DFT results

HSE06 on r²SCAN geometries predicts that an In atom (with a share of the trapped electrons; neighbours O at 2.06, 2.13, 2.19 and 2.29 Å; nearest metal In at 2.93 Å; 2.93 Å from the defect) at interstitial H (charge -1; as a hydroxyl; nearest metals In at 2.4 Å, In at 2.6 Å, In at 2.6 Å, In at 2.9 Å and In at 2.9 Å) in amorphous-phase In2O3 (remark: such values missed their lab check, which had only other elements; a learned potential made the glass; it may ionize in a larger cell; metals trap two of the electrons, and in HSE06 such forms are almost never as stable as charge +1; includes a lasting rearrangement of the glass) has a quadrupole coupling C_Q of ¹¹⁵In of 380 MHz and a field-gradient asymmetry η of 0.65.
r²SCAN predicts that an In atom (bonded to 5 O and 1 H; to 5 O without the defect; 2.07 Å from the defect) at interstitial H (charge -1; as H on metal; nearest metals Zn at 1.7 Å, In at 2.1 Å, In at 3.0 Å, Zn at 3.3 Å and In at 3.9 Å) in amorphous indium zinc oxide with an atomic In:Zn ratio of 2:1 (remark: such values missed their lab check, which had only other elements; a learned potential made the glass; usually not the lowest form at this charge) has a quadrupole coupling C_Q of ¹¹⁵In of 113 MHz and a field-gradient asymmetry η of 0.22.